First-principles data

Within r2SCAN, tetragonal BiGaIn$_{14}$ (P4/mmm) is found to have a states at the Fermi level of 0.43 per eV per atom.